Relaxed structures from a DFT study of Ga on Al's site near the interface of Al2O3 on GaN(0001)

They can include metastable forms and reference structures, such as a clean host or a free molecule. Learned potentials proposed many of the starting structures, and made any amorphous part.

A periodic cell (Al51Ga76H4N75O79), relaxed in r2SCAN:
285
Lattice="11.4785 0 0 -0.4415 11.47 0 -0.3313 -0.3754 23.6772" pbc="T T T"
N 7.86 5.496 0.039
N 0.794 10.086 0.036
N 8.739 2.457 0.109
N 2.523 4.003 0.079
N 10.952 4.784 0.127
N 6.538 0.171 0.232
N 0.335 1.687 0.19
N 4.748 6.263 0.171
N 6.962 8.553 0.151
N 3.905 9.362 0.191
N 1.683 7.06 0.251
N 10.044 7.831 0.288
N 9.155 10.889 0.281
Ga 5.158 1.483 0.673
Ga 2.157 2.192 0.702
Ga 7.352 3.737 0.675
Ga 2.544 10.625 0.744
Ga 8.299 0.731 0.849
Ga 10.472 3.007 0.771
Ga 4.31 4.465 0.751
Ga 1.223 5.241 0.802
Ga 9.573 6.003 0.803
Ga 6.555 6.749 0.774
Ga 3.48 7.57 0.819
Ga 0.341 8.355 0.831
Ga 5.669 9.826 0.828
Ga 10.966 11.335 0.797
Ga 8.684 9.083 0.883
N 5.18 1.441 2.663
N 2.107 2.2 2.672
N 10.496 2.971 2.721
N 7.391 3.728 2.675
N 4.301 4.488 2.713
N 1.222 5.262 2.743
N 6.526 6.786 2.733
N 2.536 10.62 2.708
N 10.949 11.373 2.739
N 8.283 0.691 2.776
N 9.606 6.014 2.753
N 3.432 7.561 2.755
N 0.349 8.329 2.766
N 8.718 9.09 2.806
N 5.644 9.854 2.763
Ga 3.427 0.935 3.341
Ga 5.634 3.214 3.332
Ga 6.502 0.184 3.367
Ga 0.348 1.696 3.358
Ga 8.72 2.483 3.371
Ga 2.543 3.974 3.36
Ga 10.936 4.748 3.386
Ga 7.834 5.497 3.362
Ga 4.757 6.271 3.358
Ga 1.667 7.043 3.393
Ga 10.053 7.802 3.39
Ga 6.951 8.567 3.406
Ga 3.864 9.355 3.371
Ga 0.79 10.11 3.4
Ga 9.173 10.883 3.397
N 6.508 0.179 5.316
N 3.415 0.932 5.301
N 0.337 1.689 5.316
N 8.728 2.466 5.328
N 5.633 3.221 5.293
N 2.531 3.98 5.319
N 10.932 4.746 5.339
N 7.838 5.513 5.314
N 4.75 6.286 5.311
N 1.654 7.038 5.34
N 10.052 7.804 5.34
N 6.956 8.585 5.348
N 3.858 9.353 5.322
N 0.774 10.101 5.343
N 9.173 10.878 5.345
Ga 5.177 1.444 5.947
Ga 4.306 4.496 5.926
Ga 3.422 7.563 5.95
Ga 11.379 -0.089 5.989
Ga 8.276 0.677 5.964
Ga 2.094 2.196 5.971
Ga 10.497 2.96 5.976
Ga 7.394 3.735 5.955
Ga 1.214 5.257 5.985
Ga 9.6 6.02 5.966
Ga 6.52 6.793 5.952
Ga 0.334 8.316 5.986
Ga 8.735 9.088 5.976
Ga 5.625 9.868 5.961
Ga 2.535 10.624 5.971
N -0.091 -0.102 7.943
N 8.274 0.663 7.917
N 5.163 1.448 7.894
N 2.083 2.193 7.933
N 10.501 2.949 7.937
N 7.395 3.737 7.906
N 4.302 4.507 7.87
N 9.593 6.017 7.916
N 6.527 6.813 7.897
N 3.413 7.569 7.897
N 0.333 8.307 7.938
N 8.75 9.087 7.926
N 5.618 9.882 7.909
N 2.519 10.622 7.919
N 1.202 5.256 7.956
Ga 8.719 2.447 8.537
Ga 5.616 3.228 8.512
Ga 2.558 3.975 8.534
Ga 4.754 6.297 8.489
Ga 6.962 8.616 8.519
Ga 3.851 9.357 8.538
Ga 6.493 0.202 8.567
Ga 3.413 0.923 8.574
Ga 0.33 1.663 8.617
Ga 10.89 4.745 8.577
Ga 7.828 5.527 8.558
Ga 1.664 7.053 8.572
Ga 10.051 7.784 8.585
Ga 0.775 10.078 8.608
Ga 9.178 10.877 8.58
N 5.606 3.247 10.445
N 4.764 6.32 10.411
N 6.457 0.257 10.521
N 3.388 0.913 10.528
N 8.714 2.448 10.473
N 2.584 3.971 10.493
N 7.796 5.533 10.522
N 10.052 7.751 10.539
N 6.969 8.67 10.451
N 3.839 9.369 10.476
N 9.196 10.887 10.527
N 0.32 1.63 10.609
N 10.858 4.74 10.555
N 1.682 7.026 10.555
N 0.783 10.015 10.57
Ga 7.374 3.718 11.042
Ga 1.208 5.212 10.995
Ga 10.45 2.922 11.126
Ga 4.355 4.561 11.072
Ga 6.492 6.872 11.072
Ga 3.472 7.585 11.089
Ga 8.756 9.109 11.092
Ga 5.61 9.925 11.075
Ga 8.258 0.669 11.184
Ga 5.108 1.525 11.194
Ga 2.103 2.199 11.155
Ga 2.522 10.599 11.198
Ga 9.519 6.02 11.275
Ga 0.324 8.233 11.25
Ga -0.528 11.266 11.294
H 8.282 0.613 12.718
O 1.135 5.041 12.829
O 6.565 7.395 12.835
O 7.292 3.367 12.866
O 4.765 4.799 12.911
O 3.861 7.518 12.893
O 9.061 8.965 12.921
O 5.301 10.01 12.888
O 4.695 1.996 12.989
O 1.879 2.349 12.997
O 10.336 2.969 13.053
O 9.022 6.139 13.135
O -0.263 10.702 13.09
O 2.54 10.809 13.074
O 0.216 7.85 13.156
Al 8.124 7.678 13.661
Al 5.617 3.346 13.755
Ga 0.524 3.509 13.793
Al 5.278 8.398 13.81
Al 8.689 2.906 13.908
Al 4.018 6.079 13.922
Al 0.845 6.38 13.934
Al 4.125 10.905 13.977
Al 10.559 9.194 14.07
Al 1.129 11.119 14.284
Al 2.994 2.342 14.401
O 8.676 1.327 14.759
O 2.424 6.204 14.777
O -0.286 5.298 14.862
Al 9.347 5.754 14.911
O 6.96 8.63 14.854
O 5.576 0.472 14.998
O 4.175 3.605 14.997
O 4.242 9.425 14.991
O 5.078 6.868 15.062
O 9.635 7.642 15.105
O 3.126 0.688 15.169
O 0.449 0.781 15.166
O 6.705 2.974 15.21
O 8.995 4.035 15.183
O 0.71 9.612 15.229
O 9.448 10.253 15.218
Al 10.174 0.506 15.365
O 1.504 3.093 15.355
Al 7.054 1.167 15.594
O 7.525 5.948 15.651
Al 7.965 9.645 15.938
Al 6.497 7.325 16.125
Al 7.474 4.229 16.293
Al 4.536 0.839 16.499
Al 2.421 6.501 16.522
Al 0.681 1.987 16.618
O 7.266 11.094 16.569
Al 4.337 3.962 16.727
Al -0.162 5.115 16.658
Al 4.075 9.164 16.68
O 10.366 1.464 16.827
O 0.745 6.549 16.939
O 2.598 8.222 16.858
Al 0.971 9.079 16.889
O 9.717 5.848 16.975
Al 9.61 7.63 17.029
O 7.961 8.282 17.087
O 6.171 1.45 17.204
O 3.828 2.357 17.273
O 5.925 4.516 17.364
O 3.226 5.215 17.419
O 5.331 8.055 17.357
O 10.757 8.92 17.439
O 0.046 3.581 17.479
O 3.999 10.762 17.471
O 8.519 3.824 17.772
Al 9.572 2.459 18.012
Al 7.157 0.372 18.085
O 1.536 1.395 18.119
O 1.558 9.853 18.471
Al 9.06 5.37 18.702
O 8.511 1.194 18.75
Al 3.292 2.31 18.955
O 9.695 7.24 19.02
Al 5.076 7.678 19.07
Al 10.271 9.309 19.127
Al 1.54 -0.025 19.206
Al 5.893 4.633 19.193
O 5.917 10.808 19.265
O -0.624 11.028 19.312
Al 0.321 3.485 19.371
O 2.143 3.676 19.353
O 10.718 4.973 19.424
Al 2.934 5.32 19.381
O 4.653 6.01 19.421
O 3.754 8.819 19.429
O 8.685 10.133 19.364
Al 4.104 10.659 19.371
O 10.579 2.21 19.485
O 1.684 6.644 19.473
O 3.401 0.601 19.609
Al 9.873 0.514 19.68
O 4.806 3.269 19.667
O 7.534 5.207 19.704
Al 1.95 8.45 19.652
Al -0.189 6.674 19.817
O 6.502 8.098 19.941
Al 7.118 9.69 19.871
O 0.122 8.508 20.082
O 1.584 -0.282 21.139
O 6.732 2.087 21.34
O 0.536 3.632 21.306
O 3.049 5.133 21.306
O 3.986 10.623 21.334
O 9.329 0.637 21.412
O 5.805 4.769 21.534
O 2.044 8.652 21.474
O 3.405 2.285 21.558
Al 5.236 2.939 21.55
O 8.964 3.858 21.578
O 10.782 6.314 21.555
O 7.243 9.76 21.641
Al 3.167 0.458 21.68
Al 7.601 5.13 21.651
O 8.02 6.919 21.727
O 4.831 7.64 21.744
O 10.027 9.263 21.737
Al 0.479 9.591 21.766
Al 8.346 2.135 21.899
Al 2.234 3.642 21.866
Al 10.609 4.518 21.924
Al 6.632 8.07 21.891
Al 4.48 5.894 21.988
Al 3.668 9.003 22.015
Al 9.628 7.525 22.138
Al 8.767 10.481 22.139
H -0.019 1.29 22.846
H 6.24 -0.235 22.888
H 1.349 6.71 22.907
N 5.259 2.863 23.65
N 3.091 0.509 23.653

A periodic cell (Al51Ga76H4N75O79, charge -1, net moment 1 μB), relaxed in r2SCAN:
285
Lattice="11.4785 0 0 -0.4415 11.47 0 -0.3313 -0.3754 23.6772" pbc="T T T"
N 7.863 5.497 0.028
N 0.795 10.086 0.027
N 8.74 2.457 0.101
N 2.524 4.004 0.076
N 10.954 4.786 0.122
N 6.964 8.553 0.144
N 6.54 0.172 0.224
N 0.336 1.688 0.182
N 4.75 6.263 0.163
N 1.685 7.06 0.243
N 3.908 9.363 0.187
N 10.046 7.833 0.279
N 9.158 10.889 0.275
Ga 5.16 1.484 0.671
Ga 2.158 2.191 0.701
Ga 7.354 3.737 0.672
Ga 4.312 4.466 0.748
Ga 2.545 10.626 0.743
Ga 8.3 0.732 0.846
Ga 10.473 3.007 0.767
Ga 1.225 5.242 0.802
Ga 9.575 6.005 0.801
Ga 6.557 6.749 0.771
Ga 3.482 7.571 0.816
Ga 0.343 8.356 0.828
Ga 5.672 9.828 0.827
Ga 10.968 11.337 0.794
Ga 8.686 9.083 0.881
N 5.181 1.442 2.657
N 2.107 2.201 2.667
N 10.496 2.972 2.715
N 7.39 3.729 2.667
N 4.303 4.489 2.707
N 1.223 5.263 2.739
N 9.606 6.016 2.747
N 6.526 6.787 2.727
N 2.536 10.621 2.703
N 10.949 11.374 2.734
N 8.283 0.692 2.771
N 3.433 7.562 2.75
N 0.349 8.33 2.761
N 8.719 9.091 2.801
N 5.646 9.855 2.759
Ga 3.428 0.936 3.341
Ga 5.635 3.215 3.332
Ga 6.503 0.186 3.367
Ga 0.348 1.697 3.357
Ga 8.72 2.485 3.37
Ga 2.544 3.975 3.359
Ga 10.936 4.749 3.385
Ga 7.835 5.498 3.361
Ga 4.758 6.271 3.358
Ga 1.668 7.044 3.392
Ga 10.053 7.803 3.39
Ga 6.952 8.568 3.406
Ga 3.865 9.356 3.371
Ga 0.791 10.111 3.4
Ga 9.174 10.884 3.397
N 6.508 0.179 5.315
N 3.416 0.932 5.3
N 0.337 1.69 5.314
N 8.727 2.467 5.326
N 5.634 3.221 5.292
N 2.532 3.98 5.317
N 10.932 4.746 5.337
N 7.838 5.513 5.313
N 4.75 6.286 5.31
N 1.654 7.04 5.338
N 10.052 7.805 5.339
N 6.956 8.585 5.348
N 3.859 9.353 5.321
N 0.774 10.102 5.342
N 9.172 10.878 5.343
Ga 5.177 1.445 5.949
Ga 4.306 4.496 5.928
Ga 11.379 -0.088 5.989
Ga 8.276 0.677 5.966
Ga 2.095 2.197 5.971
Ga 10.496 2.96 5.977
Ga 7.394 3.735 5.957
Ga 1.214 5.257 5.985
Ga 9.6 6.02 5.967
Ga 6.52 6.793 5.954
Ga 3.422 7.563 5.951
Ga 0.334 8.317 5.987
Ga 8.735 9.089 5.978
Ga 5.624 9.869 5.963
Ga 2.535 10.624 5.972
N -0.094 -0.101 7.945
N 8.271 0.664 7.921
N 5.162 1.449 7.898
N 2.083 2.193 7.934
N 10.498 2.95 7.938
N 7.393 3.738 7.91
N 4.301 4.508 7.874
N 9.591 6.018 7.919
N 6.525 6.814 7.9
N 3.411 7.57 7.9
N 0.331 8.308 7.94
N 8.749 9.088 7.929
N 5.616 9.883 7.913
N 2.518 10.622 7.922
N 1.201 5.257 7.956
Ga 8.717 2.447 8.54
Ga 5.614 3.228 8.517
Ga 2.555 3.976 8.536
Ga 4.752 6.298 8.491
Ga 6.961 8.617 8.521
Ga 3.849 9.357 8.541
Ga 6.491 0.203 8.572
Ga 3.412 0.923 8.576
Ga 0.329 1.665 8.616
Ga 10.89 4.745 8.579
Ga 7.827 5.528 8.561
Ga 1.662 7.052 8.574
Ga 10.05 7.785 8.587
Ga 0.773 10.079 8.609
Ga 9.176 10.878 8.581
N 4.762 6.321 10.415
N 6.453 0.258 10.53
N 3.388 0.912 10.534
N 8.711 2.447 10.478
N 5.604 3.247 10.455
N 2.584 3.97 10.498
N 7.794 5.534 10.527
N 10.05 7.752 10.544
N 6.967 8.671 10.456
N 3.838 9.367 10.482
N 9.194 10.888 10.531
N 0.317 1.628 10.612
N 10.856 4.74 10.561
N 1.68 7.025 10.561
N 0.781 10.015 10.575
Ga 7.373 3.719 11.045
Ga 1.206 5.21 10.998
Ga 10.448 2.922 11.127
Ga 4.352 4.563 11.075
Ga 6.49 6.873 11.071
Ga 3.468 7.584 11.093
Ga 8.755 9.109 11.092
Ga 5.607 9.925 11.078
Ga 8.256 0.668 11.187
Ga 5.102 1.528 11.203
Ga 2.098 2.197 11.151
Ga 2.52 10.599 11.198
Ga 9.518 6.019 11.278
Ga 0.322 8.233 11.252
Ga -0.53 11.267 11.294
H 8.274 0.613 12.721
O 1.141 5.034 12.836
O 6.557 7.396 12.838
O 7.29 3.367 12.874
O 4.769 4.807 12.917
O 3.853 7.516 12.902
O 9.055 8.967 12.926
O 5.298 10.006 12.895
O 4.678 2.012 13.008
O 1.881 2.335 12.999
O 10.335 2.964 13.06
O 9.01 6.142 13.144
O -0.267 10.697 13.093
O 2.54 10.81 13.079
O 0.211 7.85 13.168
Al 8.116 7.68 13.658
Al 5.619 3.359 13.761
Ga 0.532 3.493 13.791
Al 5.272 8.393 13.811
Al 8.693 2.908 13.908
Al 4.01 6.077 13.93
Al 0.841 6.375 13.934
Al 4.123 10.898 13.982
Al 10.556 9.191 14.068
Al 1.127 11.123 14.277
Al 3.018 2.34 14.384
O 8.675 1.33 14.766
O 2.416 6.207 14.789
O -0.294 5.307 14.867
Al 9.342 5.758 14.913
O 6.956 8.629 14.859
O 5.577 0.467 14.999
O 4.176 3.62 15.003
O 4.235 9.42 14.997
O 5.074 6.867 15.067
O 9.633 7.645 15.114
O 3.13 0.691 15.174
O 0.447 0.787 15.155
O 6.699 2.975 15.22
O 8.992 4.036 15.187
O 0.714 9.625 15.234
O 9.448 10.251 15.22
Al 10.174 0.504 15.36
O 1.512 3.093 15.359
Al 7.052 1.167 15.595
O 7.52 5.946 15.659
Al 7.965 9.642 15.94
Al 6.493 7.324 16.126
Al 7.475 4.228 16.3
Al 4.534 0.837 16.499
Al 2.409 6.493 16.534
Al 0.686 1.979 16.61
O 7.266 11.092 16.569
Al 4.342 3.963 16.732
Al -0.175 5.1 16.656
Al 4.067 9.157 16.684
O 10.372 1.441 16.832
O 2.584 8.218 16.865
Al 0.974 9.106 16.893
O 9.71 5.848 16.978
O 0.744 6.511 16.977
Al 9.612 7.631 17.03
O 7.961 8.283 17.092
O 6.17 1.445 17.206
O 3.833 2.357 17.276
O 5.928 4.515 17.374
O 3.235 5.217 17.426
O 5.328 8.052 17.358
O 10.764 8.919 17.442
O 0.019 3.562 17.475
O 3.997 10.759 17.47
O 8.523 3.82 17.774
Al 9.592 2.462 18.005
Al 7.164 0.374 18.084
O 1.536 1.391 18.113
O 1.564 9.863 18.473
O 8.517 1.199 18.744
Al 9.061 5.369 18.701
Al 3.298 2.314 18.958
O 9.7 7.245 19.02
Al 5.078 7.678 19.072
Al 10.27 9.304 19.131
Al 1.54 -0.02 19.209
Al 5.896 4.635 19.203
O 2.141 3.677 19.339
O 8.684 10.134 19.35
O 5.92 10.809 19.261
O -0.622 11.024 19.313
Al 0.323 3.484 19.372
O 10.723 4.974 19.415
Al 2.939 5.318 19.381
O 4.657 6.012 19.425
O 3.757 8.821 19.421
Al 4.106 10.662 19.369
O 10.587 2.206 19.488
O 1.696 6.646 19.482
O 3.405 0.604 19.605
Al 1.956 8.452 19.65
Al 9.875 0.512 19.674
O 4.804 3.272 19.667
O 7.539 5.211 19.702
Al -0.181 6.673 19.808
O 6.507 8.098 19.936
Al 7.12 9.691 19.865
O 0.13 8.507 20.076
O 1.587 -0.278 21.134
O 6.735 2.092 21.327
O 0.54 3.637 21.3
O 3.054 5.127 21.301
O 3.989 10.624 21.327
O 9.327 0.636 21.403
O 3.402 2.286 21.549
O 5.81 4.771 21.521
O 10.785 6.314 21.545
O 2.05 8.658 21.469
Al 5.239 2.939 21.554
O 8.97 3.859 21.569
O 7.246 9.761 21.633
Al 3.17 0.459 21.68
Al 7.606 5.132 21.653
O 8.024 6.921 21.719
O 4.833 7.642 21.735
O 10.027 9.264 21.721
Al 0.483 9.593 21.763
Al 8.348 2.136 21.893
Al 2.235 3.641 21.87
Al 10.612 4.519 21.924
Al 6.636 8.071 21.889
Al 4.483 5.895 21.982
Al 3.672 9.006 22.016
Al 9.633 7.525 22.132
Al 8.77 10.482 22.137
H -0.017 1.291 22.837
H 6.242 -0.235 22.88
H 1.352 6.71 22.9
N 3.093 0.509 23.646
N 5.26 2.865 23.637

A periodic cell (Al51Ga76H4N75O79, charge -1, net moment 1 μB), relaxed in r2SCAN:
285
Lattice="11.4785 0 0 -0.4415 11.47 0 -0.3313 -0.3754 23.6772" pbc="T T T"
N 7.855 5.503 0.033
N 0.788 10.09 0.024
N 8.734 2.458 0.1
N 2.526 4.005 0.092
N 10.945 4.796 0.088
N 6.958 8.554 0.144
N 6.536 0.176 0.224
N 0.332 1.691 0.178
N 4.745 6.267 0.161
N 1.682 7.067 0.244
N 3.904 9.368 0.188
N 10.037 7.839 0.291
N 9.147 10.884 0.288
Ga 5.156 1.488 0.668
Ga 2.154 2.192 0.7
Ga 10.471 3.022 0.745
Ga 7.352 3.742 0.665
Ga 2.539 10.629 0.739
Ga 8.296 0.738 0.846
Ga 4.311 4.472 0.752
Ga 1.21 5.247 0.785
Ga 9.574 6.005 0.79
Ga 6.551 6.751 0.769
Ga 3.477 7.573 0.812
Ga 0.338 8.361 0.826
Ga 5.668 9.832 0.823
Ga 10.961 11.341 0.788
Ga 8.677 9.081 0.888
N 5.181 1.45 2.657
N 2.108 2.208 2.668
N 10.498 2.982 2.703
N 7.391 3.737 2.666
N 4.305 4.499 2.711
N 1.222 5.272 2.731
N 9.608 6.023 2.743
N 6.526 6.796 2.728
N 3.433 7.571 2.749
N 2.536 10.63 2.702
N 10.95 11.383 2.731
N 8.283 0.701 2.772
N 0.35 8.34 2.761
N 8.717 9.098 2.808
N 5.646 9.864 2.758
Ga 3.429 0.944 3.339
Ga 0.347 1.708 3.349
Ga 5.637 3.223 3.329
Ga 6.503 0.195 3.364
Ga 8.725 2.495 3.36
Ga 2.543 3.986 3.351
Ga 10.937 4.757 3.376
Ga 7.837 5.507 3.353
Ga 4.759 6.282 3.355
Ga 1.668 7.052 3.386
Ga 10.055 7.81 3.384
Ga 6.951 8.576 3.404
Ga 3.865 9.365 3.366
Ga 0.791 10.122 3.396
Ga 9.176 10.893 3.392
N 6.513 0.192 5.315
N 3.422 0.946 5.301
N 0.343 1.705 5.31
N 8.736 2.481 5.32
N 5.639 3.234 5.291
N 2.537 3.995 5.312
N 10.939 4.759 5.332
N 7.845 5.528 5.307
N 4.755 6.301 5.309
N 1.66 7.054 5.335
N 10.059 7.819 5.335
N 6.962 8.599 5.346
N 3.863 9.367 5.319
N 0.781 10.118 5.342
N 9.181 10.892 5.34
Ga 5.183 1.459 5.947
Ga 7.403 3.749 5.945
Ga 4.311 4.51 5.922
Ga 6.526 6.806 5.946
Ga 3.427 7.578 5.947
Ga 11.386 -0.071 5.986
Ga 8.284 0.692 5.955
Ga 2.1 2.213 5.965
Ga 10.505 2.975 5.971
Ga 1.221 5.271 5.98
Ga 9.609 6.035 5.958
Ga 0.341 8.332 5.982
Ga 8.743 9.103 5.97
Ga 5.629 9.88 5.957
Ga 2.541 10.64 5.971
N -0.08 -0.077 7.945
N 8.284 0.681 7.912
N 5.173 1.467 7.902
N 2.094 2.215 7.933
N 10.511 2.969 7.936
N 7.407 3.756 7.899
N 4.31 4.527 7.872
N 9.605 6.038 7.91
N 6.537 6.83 7.892
N 3.422 7.589 7.899
N 0.343 8.331 7.939
N 8.762 9.108 7.923
N 5.626 9.896 7.908
N 2.53 10.644 7.925
N 1.213 5.276 7.955
Ga 8.729 2.465 8.527
Ga 5.631 3.254 8.502
Ga 2.566 3.996 8.536
Ga 7.842 5.547 8.546
Ga 4.765 6.318 8.485
Ga 6.976 8.632 8.509
Ga 3.859 9.376 8.54
Ga 6.507 0.213 8.554
Ga 3.418 0.947 8.574
Ga 0.343 1.688 8.617
Ga 10.901 4.767 8.574
Ga 1.672 7.072 8.57
Ga 10.063 7.804 8.582
Ga 0.785 10.102 8.609
Ga 9.19 10.897 8.574
N 5.629 3.277 10.445
N 4.781 6.344 10.412
N 6.99 8.686 10.443
N 6.475 0.26 10.518
N 3.4 0.95 10.548
N 8.726 2.463 10.465
N 2.601 3.994 10.507
N 7.816 5.556 10.509
N 10.068 7.775 10.539
N 3.852 9.39 10.487
N 9.215 10.913 10.526
N 0.34 1.661 10.627
N 10.869 4.767 10.556
N 1.693 7.051 10.558
N 0.8 10.05 10.581
Ga 7.404 3.747 11.028
Ga 1.216 5.238 10.997
Ga 5.144 1.543 11.131
Ga 10.457 2.953 11.117
Ga 4.372 4.59 11.073
Ga 6.516 6.889 11.062
Ga 3.482 7.601 11.091
Ga 8.775 9.132 11.083
Ga 5.631 9.925 11.068
Ga 8.277 0.687 11.176
Ga 2.104 2.238 11.171
Ga 0.338 8.266 11.244
Ga 2.539 10.628 11.203
Ga -0.072 -0.17 11.3
Ga 9.53 6.045 11.284
H 8.264 0.639 12.71
O 1.171 5.059 12.835
O 6.596 7.402 12.825
O 7.342 3.427 12.867
O 4.778 4.828 12.927
O 3.861 7.516 12.899
O 9.077 9.014 12.917
O 5.348 9.953 12.893
O 4.782 2.07 12.958
O 10.354 2.979 13.036
O 1.946 2.389 13.09
O 8.998 6.168 13.128
O -0.238 10.776 13.109
O 2.595 10.888 13.093
O 0.241 7.933 13.162
Al 8.153 7.713 13.66
Al 5.709 3.449 13.752
Ga 0.535 3.526 13.791
Al 5.319 8.334 13.815
Al 8.73 2.922 13.908
Al 3.981 6.087 13.94
Al 0.839 6.43 13.908
Al 4.181 10.776 13.969
Al 3.38 2.175 14.111
Al 10.575 9.256 14.056
Al 1.138 11.239 14.315
O 8.668 1.334 14.745
O -0.366 5.504 14.786
O 2.4 6.224 14.803
Al 9.332 5.784 14.921
O 6.965 8.615 14.868
O 5.523 0.47 14.955
O 4.17 3.553 14.984
O 5.103 6.835 15.044
O 4.241 9.35 15.004
O 9.574 7.687 15.11
O 3.078 0.768 15.185
O 0.423 0.906 15.156
O 6.723 2.977 15.206
O 9.047 4.028 15.202
O 9.469 10.268 15.222
O 0.742 9.736 15.257
Al 10.158 0.521 15.366
Al 7.034 1.143 15.565
O 0.893 3.451 15.59
O 7.521 5.914 15.658
Al 8.002 9.606 15.953
Al 6.507 7.3 16.134
Al 7.506 4.207 16.322
Al 4.491 0.825 16.502
Al -0.127 4.827 16.48
O 7.254 11.066 16.534
Al 2.34 6.411 16.571
Al 0.546 1.994 16.688
Al 4.349 3.923 16.721
Al 4.02 9.092 16.692
O 10.3 1.344 16.9
O 2.5 8.166 16.869
Al 0.982 9.196 16.905
O 9.733 5.777 16.968
Al 9.634 7.555 17.037
O 0.744 6.19 17.094
O 7.974 8.245 17.108
O 6.146 1.408 17.167
O 3.816 2.339 17.295
O 5.932 4.483 17.362
O 3.279 5.185 17.425
O 5.305 8.009 17.35
O 10.798 8.856 17.425
O 3.951 10.725 17.434
O -0.23 3.474 17.684
O 8.486 3.77 17.806
Al 7.159 0.354 18.058
O 1.487 1.386 18.117
Al 9.609 2.451 18.079
O 1.57 9.885 18.49
Al 9.078 5.324 18.691
O 8.483 1.174 18.776
Al 3.285 2.32 18.975
O 9.721 7.213 19.005
Al 5.066 7.655 19.073
Al 10.259 9.261 19.112
Al 1.505 -0.011 19.226
Al 5.895 4.625 19.187
O 5.893 10.783 19.223
O 2.1 3.665 19.34
O 8.666 10.091 19.334
Al 4.076 10.648 19.346
O -0.646 10.982 19.309
Al 2.926 5.293 19.377
O 4.649 5.995 19.437
O 3.743 8.805 19.395
Al 0.27 3.436 19.466
O 1.702 6.637 19.51
O 3.389 0.604 19.596
O 10.55 2.129 19.617
O 10.646 4.924 19.616
Al 9.838 0.456 19.694
O 4.793 3.273 19.669
O 7.531 5.21 19.695
Al 1.944 8.442 19.652
Al -0.174 6.648 19.813
O 6.492 8.084 19.934
Al 7.096 9.679 19.858
O 0.124 8.499 20.071
O 1.568 -0.268 21.138
O 6.715 2.072 21.337
O 0.543 3.602 21.349
O 3.05 5.108 21.306
O 3.975 10.617 21.311
O 9.281 0.595 21.421
O 3.399 2.279 21.549
O 5.805 4.766 21.532
O 2.042 8.669 21.468
Al 5.232 2.939 21.554
O 8.937 3.851 21.586
Al 7.597 5.129 21.642
O 10.823 6.361 21.583
O 7.224 9.75 21.628
Al 3.162 0.454 21.673
O 8.025 6.919 21.72
O 4.82 7.64 21.734
O 10.016 9.264 21.727
Al 0.467 9.593 21.755
Al 8.335 2.122 21.886
Al 2.236 3.632 21.891
Al 10.594 4.543 21.855
Al 6.627 8.06 21.885
Al 4.475 5.889 21.975
Al 3.664 9.006 22.016
Al 9.632 7.53 22.143
Al 8.744 10.46 22.153
H -0.013 1.296 22.833
H 6.241 -0.226 22.879
H 1.337 6.719 22.9
N 3.09 0.51 23.644
N 5.255 2.868 23.643
